First-principles data

1. InGaZnO4 (space group P2/m), Cr at the Ga position, Ga and Zn ordered in rows, charge +2, spin 1/2, about Cs symmetry, nucleus: O with 1 Cr at 1.63 Å and 2 Zn at 2.16 Å, 1.63 Å from the atom with the most spin: r2SCAN on HSE06 geometries ¹⁷O nuclear quadrupole coupling e²Qq/h -1.69 MHz, spin-up minus spin-down electron count in the atom's Voronoi cell -0.086 electrons
2. m-HfO2, La at the Hf position complexed with a missing O atom, charge +2, spin 1/2, on the O site with 3 Hf at a mean 2.08 Å, about C1 symmetry, nucleus: O with 3 Hf at 2.04 to 2.14 Å, 2.77 Å from the atom with the most spin: r2SCAN on HSE06 geometries ¹⁷O nuclear quadrupole coupling e²Qq/h -0.93 MHz, spin-up minus spin-down electron count in the atom's Voronoi cell 0.053 electrons
3. beta-Ga2O3 (space group C2/m), Cr on Ga's site, charge +1, spin 1, on the Ga site with 6 O at a mean 2.00 Å, about Cs symmetry, nucleus: O with 2 Ga at 1.86 to 2.01 Å and 1 Cr at 1.88 Å, 1.88 Å from the atom with the most spin, mean of 2 alike: r2SCAN on HSE06 geometries ¹⁷O nuclear quadrupole coupling e²Qq/h 3.78 MHz, spin-up minus spin-down electron count in the atom's Voronoi cell 0.006 electrons
4. ordered Hf0.5Zr0.5O2 (space group Pc), Cu at the Hf position, polar orthorhombic phase, Hf and Zr in alternate (001) planes, charge -1, spin 1, about C1 symmetry, nucleus: O with 1 Cu at 2.01 Å, 1 Hf at 2.04 Å and 1 Zr at 2.16 Å, 2.01 Å from the atom with the most spin, mean of 2 alike: r2SCAN on HSE06 geometries ¹⁷O nuclear quadrupole coupling e²Qq/h -4.42 MHz, spin-up minus spin-down electron count in the atom's Voronoi cell 0.166 electrons
5. alpha-quartz SiO2, N at the O position complexed with P at the Si position, charge +1, spin 1/2, about C1 symmetry, nucleus: O with 1 P at 1.53 Å and 1 Si at 1.68 Å, 2.67 Å from the atom with the most spin: r2SCAN on HSE06 geometries ¹⁷O nuclear quadrupole coupling e²Qq/h -7.23 MHz, spin-up minus spin-down electron count in the atom's Voronoi cell 0.004 electrons
6. monoclinic ZrO2, As at the Zr position, charge -2, spin 1/2, about C1 symmetry, nucleus: O with 3 Zr at 2.05 to 2.16 Å, 2.42 Å from the atom with the most spin: r2SCAN on HSE06 geometries (remark: this charge is never the stable one; the sign means little, as η is near 1) ¹⁷O nuclear quadrupole coupling e²Qq/h 0.59 MHz
7. α-Al2O3, N interstitial, charge +2, spin 1/2, about C1 symmetry, nucleus: O with 1 N at 1.33 Å and 3 Al at 1.90 to 2.13 Å, 1.33 Å from the atom with the most spin: r2SCAN on HSE06 geometries (remark: a lower, rearranged state exists) ¹⁷O nuclear quadrupole coupling e²Qq/h -11.2 MHz, spin-up minus spin-down electron count in the atom's Voronoi cell 0.099 electrons
8. B4 ZnO, In at the Zn position complexed with a missing Zn atom, charge 0, spin 1/2, about C1 symmetry, nucleus: O with 3 Zn at 2.00 to 2.01 Å, with the most spin: r2SCAN on HSE06 geometries ¹⁷O nuclear quadrupole coupling e²Qq/h -6.47 MHz, spin-up minus spin-down electron count in the atom's Voronoi cell 0.554 electrons
9. antiferrodistortive SrTiO3, missing Ti atom, charge -1, spin 1/2, about C1 symmetry, nucleus: O with 2 Ti at 1.86 to 2.06 Å and 3 Sr at 2.70 to 2.84 Å, 2.9 Å from the atom with the most spin: r2SCAN on HSE06 geometries (remark: this charge is never the stable one; the state is in doubt; some of the distortion may be the host's own) ¹⁷O nuclear quadrupole coupling e²Qq/h 1.06 MHz, spin-up minus spin-down electron count in the atom's Voronoi cell 0.023 electrons